{"compound": "La4Zr3ScBi2Sb2", "space_group": "C2", "method": "PET-OMat-S (machine-learned potential)", "volume [Å³/atom]": 29.0}
{"compound": "MnTa3Se8", "space_group": "Imm2, #44", "system": "phosphorus incorporated on the selenium sublattice (site 4 of 4), 1 of 16 replaced", "method": "r2SCAN+rVV10", "remark": "not the ground state", "substitution energy E_sub [eV]": 0.62}
{"compound": "RhAg3Zn4", "space_group": "P4/mmm", "system": "(110) surface, 10.8 Å film", "method": "HISS", "remark": "doubtful", "D(E) averaged from about 0.2 eV below to about 0.2 eV above E_F [states/eV per atom]": 0.247}
{"compound": "Ni2PtRh (1 1 0)", "space_group": "P4mm, #99", "system": "3.8-Å-thick slab", "method": "PBEsol+SOC", "magnetic moment per atom [μB per atom]": 0.54}
{"compound": "NiCoFe6", "space_group": "R-3m, #166", "system": "neutral iron monovacancy (next to 1 Co, 4 Fe and 3 Ni), 32-atom supercell, referenced to the pure elements", "method": "r2SCAN", "formation energy [eV]": 2.16}
{"compound": "ZnTa2O6", "space_group": "Imm2", "system": "(100) surface, 5.6 Å film", "method": "HSE06", "electron affinity [eV]": 2.46}
{"compound": "La2Rh3Hg", "space_group": "R-3m", "method": "r2SCAN", "a-axis length [Å]": 5.692, "unit cell dimension c [Å]": 12.92, "ρ_calc [g/cm³]": 10.82, "avg. NN distance r_NN [Å]": 2.846, "mean Rh–neighbor distance (12 nearest neighbors) [Å]": 3.017}
{"compound": "thortveitite-type scandium pyrosilicate", "system": "manganese incorporated on the scandium sublattice, 1 of 6 replaced", "method": "HSE06", "calculated largest energy gap near the Fermi level [eV]": 3.146, "calculated ε(lowest unoccupied) − ε(highest occupied) [eV]": 3.146, "net spin magnetic moment per cell [μB]": 4, "largest local spin magnetic moment μ_spin [μB]": 3.795}
{"compound": "In2PdLa3Mg3", "system": "thin film exposing the (10-10) face, about 13 Å thick, orientation given in the ordered crystal's axes, with aluminum in place of the outermost indium", "method": "r2SCAN", "D(E) averaged from about 0.2 eV below to about 0.2 eV above E_F [states/eV per atom]": 0.989}
{"compound": "Tl2SeBr6", "space_group": "I4/m, #87", "method": "PBEsol", "elastic stiffness constant C33 [GPa]": 26.27, "elastic stiffness constant C44 [GPa]": 3.79, "Hill-averaged Poisson ratio": 0.378, "aggregate compressional wave velocity V_P [km s⁻¹]": 2.059, "shear sound speed (polycrystalline) [km s⁻¹]": 0.912, "Debye temperature from elastic constants [K]": 98.82}
{"compound": "AlCrF6", "space_group": "P-31c, #163", "system": "indium incorporated on the aluminum sublattice, 1 of 6 replaced", "method": "r2SCAN+rVV10", "net spin magnetic moment per cell [μB]": 18, "largest local spin magnetic moment μ_spin [μB]": 2.526}
{"compound": "AgGeAsO5", "space_group": "C2/c, #15", "system": "neutral arsenic monovacancy, 32-atom supercell", "method": "TM", "remark": "doubtful: the moment doesn't fit the electron count, so bands are partly filled on this k-mesh", "net spin magnetic moment per cell [μB]": 1.988, "largest local spin magnetic moment μ_spin [μB]": 0.409}
{"compound": "TaBa2S2Se2 (1 0 0)", "space_group": "I4/mmm, #139", "system": "4.8-Å-thick slab", "method": "HSE06", "D(E) averaged from about 0.2 eV below to about 0.2 eV above E_F [states/eV per atom]": 0.453}
{"compound": "MnTi2Ba3O9", "space_group": "P-3m1, #164", "system": "neutral barium monovacancy (site 2 of 2), 30-atom supercell, referenced to the pure elements", "method": "r2SCAN+rVV10", "remark": "doubtful: it includes the strain energy of another functional's geometry", "formation energy [eV]": 9.91}
{"compound": "chalcopyrite-type zinc silicon diphosphide", "method": "PBEsol", "volume [Å³/atom]": 18.7}
{"compound": "Zn6Au6Ca", "space_group": "C2/m, #12", "method": "PBEsol", "D(E) averaged from about 0.4 eV below to about 0.4 eV above E_F [states/eV per atom]": 0.286}
{"compound": "Ba4GeP", "space_group": "Fddd", "method": "HSE06", "D(E) averaged from about 0.4 eV below to about 0.4 eV above E_F [states/eV per atom]": 0.453}
{"compound": "AuPtNb (0 0 1)", "space_group": "Cmcm, #63", "system": "6.9-Å-thick slab", "method": "MS1", "remark": "doubtful: it includes the strain energy of another functional's geometry", "surface energy [J/m^2]": 2.12}
{"compound": "GaIrSc (10-10)", "space_group": "P-62m, #189", "system": "6.1-Å-thick slab", "method": "vdW-DF-C09", "D(E) averaged from about 0.2 eV below to about 0.2 eV above E_F [states/eV per atom]": 0.602}
{"compound": "Sn2Zn2Ba3", "space_group": "C2/m, #12", "system": "yttrium incorporated on the barium sublattice (8-fold site), 1 of 12 replaced", "method": "PBEsol", "D(E) averaged from about 0.4 eV below to about 0.4 eV above E_F [states/eV per atom]": 0.694}
{"compound": "Ru5V3 (1 0 0)", "space_group": "Pbam, #55", "system": "5.2-Å-thick slab", "method": "HSE06", "remark": "doubtful: it includes the strain energy of another functional's geometry", "surface energy [J/m^2]": 3.38}
{"compound": "BaPt2Cd4", "space_group": "P42/mnm", "method": "HISS", "D(E) averaged from about 0.4 eV below to about 0.4 eV above E_F [states/eV per atom]": 0.272}
{"compound": "PtGaGe", "space_group": "F-43m", "system": "(110) surface, 6.3 Å film", "method": "optB86b-vdW", "remark": "doubtful: it includes the strain energy of another functional's geometry", "surface energy [J/m^2]": 1.10}
{"compound": "AlIn2Sc3N6", "space_group": "Pmm2, #25", "method": "HSE06", "calculated largest energy gap near the Fermi level [eV]": 2.457, "calculated ε(lowest unoccupied) − ε(highest occupied) [eV]": 2.457}